r²SCAN+rVV10 gives praseodymium monoarsenide (PrAs) [Fm$\bar{3}$m, cubic] an absorption cross section per unit volume of a small sphere in water from 400 to 700 nm of 12 μm²/μm³ and an absorption cross section per unit volume of a small sphere in water from 700 to 1350 nm of 5.7 μm²/μm³.